First-principles data

[r2SCAN+rVV10//rev-vdW-DF2] loss of one H from SiHOC(CH3)(CHC(CH3)(O))* to form SiOC(CH3)(CHC(CH3)(O))* and H* on ruthenium (10-15) (remark: not checked against measurements; a bond is so stretched that an adsorbate may be little more than its pieces): reaction energy (each species adsorbed separately) = -0.73 eV
[r2SCAN] Mn-doped Ir Σ5 (310)[001] symmetric tilt grain boundary (fcc), one solute atom per 0.94 nm² (remark: only its sign was checked against measurements): Rice-Wang change in the work of separation per solute atom (negative if embrittling) (solute at its most stable site on either fracture surface) = -0.64 eV, change in the work of separation per area (solute at its most stable site on either fracture surface) = -0.11 J/m²